When Mn3Rh4Al intermetallic (Pmmm) is calculated with r2SCAN meta-GGA, the relative change in magnetic moment per unit volumetric strain, (dM/M)/(dV/V) is 0.37 and the bulk modulus −V(∂P/∂V) is 187 GPa. We ran r2SCAN meta-GGA on CaLa5Y4 intermetallic (P4/mmm) and found that its relative change in magnetic moment per unit volumetric strain, (dM/M)/(dV/V) is 0.88 and its bulk modulus −V(∂P/∂V) is 28.5 GPa. We ran r2SCAN+U on niobium vanadium oxide (NbVO4) (C2221) and found that its relative change in magnetic moment per unit volumetric strain, (dM/M)/(dV/V) is 0.21 and its bulk modulus −V(∂P/∂V) is 162 GPa. We ran r2SCAN meta-GGA on Pr2Co2Al intermetallic (C2/c) (remark: 4f moments left out) and found that its relative change in magnetic moment per unit volumetric strain, (dM/M)/(dV/V) is 3.25 and its bulk modulus −V(∂P/∂V) is 64.4 GPa. When ScZr4Co5 intermetallic (P4/mmm) is calculated with r2SCAN meta-GGA, the relative change in magnetic moment per unit volumetric strain, (dM/M)/(dV/V) is 1.62 and the bulk modulus −V(∂P/∂V) is 126 GPa. When gadolinium nickel silicide (Gd2Ni3Si5) (Ibam) is calculated with r2SCAN meta-GGA, the relative change in magnetic moment per unit volumetric strain, (dM/M)/(dV/V) is 0.01 and the bulk modulus −V(∂P/∂V) is 140 GPa. When V2MoAl (Ama2) is calculated with r2SCAN meta-GGA, the relative change in magnetic moment per unit volumetric strain, (dM/M)/(dV/V) is 3.25 and the bulk modulus −V(∂P/∂V) is 187 GPa. We ran r2SCAN meta-GGA on barium iridium oxide (Ba3IrO7) (P4/mbm) and found that its relative change in magnetic moment per unit volumetric strain, (dM/M)/(dV/V) is -0.68 and its bulk modulus −V(∂P/∂V) is 81.7 GPa. We ran r2SCAN meta-GGA on scandium manganese cobalt boride (ScMnCoB2) (I-4m2) and found that its relative change in magnetic moment per unit volumetric strain, (dM/M)/(dV/V) is 1.95 and its bulk modulus −V(∂P/∂V) is 181 GPa. We ran r2SCAN+rVV10 on indium chromium telluride (In2CrTe4) (P-3m1) and found that its relative change in magnetic moment per unit volumetric strain, (dM/M)/(dV/V) is 0.27 and its bulk modulus −V(∂P/∂V) is 28.0 GPa. We ran r2SCAN meta-GGA on CaCrOTe2 (C2/m) and found that its relative change in magnetic moment per unit volumetric strain, (dM/M)/(dV/V) is 0.77 and its bulk modulus −V(∂P/∂V) is 56.5 GPa. We ran r2SCAN+U on vanadium oxide (V6O13) (C2/m) and found that its relative change in magnetic moment per unit volumetric strain, (dM/M)/(dV/V) is 0.21 and its bulk modulus −V(∂P/∂V) is 175 GPa. When Ti5AuAl2 intermetallic (I4/mmm) is calculated with r2SCAN meta-GGA, the relative change in magnetic moment per unit volumetric strain, (dM/M)/(dV/V) is 2.80 and the bulk modulus −V(∂P/∂V) is 119 GPa. When Ti2MnFeIr2Al2 (P-4m2) is calculated with r2SCAN meta-GGA, the relative change in magnetic moment per unit volumetric strain, (dM/M)/(dV/V) is 2.31 and the bulk modulus −V(∂P/∂V) is 163 GPa. When MgMnGa2 intermetallic (P4/mmm) is calculated with r2SCAN meta-GGA, the relative change in magnetic moment per unit volumetric strain, (dM/M)/(dV/V) is 0.57 and the bulk modulus −V(∂P/∂V) is 70.7 GPa. When CoNi2 intermetallic (C2/m) is calculated with r2SCAN meta-GGA, the relative change in magnetic moment per unit volumetric strain, (dM/M)/(dV/V) is 0.55 and the bulk modulus −V(∂P/∂V) is 222 GPa. We ran r2SCAN meta-GGA on Hf2Co4Ga3 (C2/m) and found that its relative change in magnetic moment per unit volumetric strain, (dM/M)/(dV/V) is 1.59 and its bulk modulus −V(∂P/∂V) is 148 GPa. When TiCo5Al4 (P4/mmm) is calculated with r2SCAN meta-GGA, the relative change in magnetic moment per unit volumetric strain, (dM/M)/(dV/V) is 2.67 and the bulk modulus −V(∂P/∂V) is 176 GPa. When La2MgFe2 intermetallic (Cmmm) is calculated with r2SCAN meta-GGA, the relative change in magnetic moment per unit volumetric strain, (dM/M)/(dV/V) is 0.55 and the bulk modulus −V(∂P/∂V) is 40.3 GPa. We ran r2SCAN meta-GGA on Ti12PdZn3 intermetallic (P4/mmm) and found that its relative change in magnetic moment per unit volumetric strain, (dM/M)/(dV/V) is 5.32 and its bulk modulus −V(∂P/∂V) is 109 GPa. We ran r2SCAN meta-GGA on nickel aluminum antimonide (Ni12Al3Sb) (P4/mmm) and found that its relative change in magnetic moment per unit volumetric strain, (dM/M)/(dV/V) is 1.63 and its bulk modulus −V(∂P/∂V) is 198 GPa. When Ti2FeNiIr2Ga2 (P-4m2) is calculated with r2SCAN meta-GGA, the relative change in magnetic moment per unit volumetric strain, (dM/M)/(dV/V) is 3.49 and the bulk modulus −V(∂P/∂V) is 200 GPa. We ran r2SCAN meta-GGA on Sc3ZnGa intermetallic (Cmcm) and found that its relative change in magnetic moment per unit volumetric strain, (dM/M)/(dV/V) is -0.28 and its bulk modulus −V(∂P/∂V) is 76.2 GPa. When Nb6FeSn intermetallic (Pm-3) is calculated with r2SCAN meta-GGA, the relative change in magnetic moment per unit volumetric strain, (dM/M)/(dV/V) is 1.17 and the bulk modulus −V(∂P/∂V) is 170 GPa. When yttrium scandium tantalum germanide (YScTa2Ge2) (P4mm) is calculated with r2SCAN meta-GGA, the relative change in magnetic moment per unit volumetric strain, (dM/M)/(dV/V) is 0.39 and the bulk modulus −V(∂P/∂V) is 117 GPa. When Y2ZnInAl intermetallic (P21/m) is calculated with r2SCAN meta-GGA, the relative change in magnetic moment per unit volumetric strain, (dM/M)/(dV/V) is 0.55 and the bulk modulus −V(∂P/∂V) is 66.2 GPa. We ran r2SCAN+U on magnesium vanadium oxide (MgV6O15) (Cm) and found that its relative change in magnetic moment per unit volumetric strain, (dM/M)/(dV/V) is -0.01 and its bulk modulus −V(∂P/∂V) is 79.7 GPa. When CoNiAl2 (P4/mmm) is calculated with r2SCAN meta-GGA, the relative change in magnetic moment per unit volumetric strain, (dM/M)/(dV/V) is 1.91 and the bulk modulus −V(∂P/∂V) is 177 GPa. We ran r2SCAN meta-GGA on vanadium gallium germanide (V6GaGe) (Pm-3) and found that its relative change in magnetic moment per unit volumetric strain, (dM/M)/(dV/V) is 9.92 and its bulk modulus −V(∂P/∂V) is 142 GPa. We ran r2SCAN meta-GGA on Ti2MnNiRh2Al2 (P-4m2) and found that its relative change in magnetic moment per unit volumetric strain, (dM/M)/(dV/V) is 18.7 and its bulk modulus −V(∂P/∂V) is 198 GPa. When yttrium ruthenium selenide (Y7Ru2Se2) (Imm2) is calculated with r2SCAN meta-GGA, the relative change in magnetic moment per unit volumetric strain, (dM/M)/(dV/V) is 1.71 and the bulk modulus −V(∂P/∂V) is 69.2 GPa. When Y3CoZn intermetallic (P-1) is calculated with r2SCAN meta-GGA, the relative change in magnetic moment per unit volumetric strain, (dM/M)/(dV/V) is 1.46 and the bulk modulus −V(∂P/∂V) is 48.8 GPa.